When calcium-doped Hf0.5Zr0.5O2, monoclinic P21/c polymorph, 3.12% cation-site substitution, 1.56% of O sites vacant as compensation (epitaxial constraint: polar phase (111), biaxial strain -1%, orientation of lowest energy for this phase, 1 SQS, Zr16Hf15CaO63) is calculated with r2SCAN+rVV10 (remark: the monoclinic phase is strongly distorted), the mean Ca charge state from Bader partitioning, positive for electron loss is 1.58 e, the mean Hf charge state from Bader partitioning, positive for electron loss is 2.72 e, the mean Zr charge state from Bader partitioning, positive for electron loss is 2.69 e and the mean O charge state from Bader partitioning, positive for electron loss is -1.36 e.